DFT results

When lithium strontium oxide (Li$_2$SrO$_2$) in P-3m1 is calculated with mBEEF, the volume is 12.0 Å³ per atom.

We ran MS-B86bl on Pd3RuSi8 in Pm-3m and found that its volume is 15.5 Å³ per atom.

We ran PET-OMAD-S (machine-learned potential) on BAlNP in Pmc2$_1$ and found that its volume is 10.9 Å³ per atom.

We ran DFT (PBEsol) on Mg$_2$V$_4$CN in P-3m1 and found that its volume is 12.8 Å³ per atom.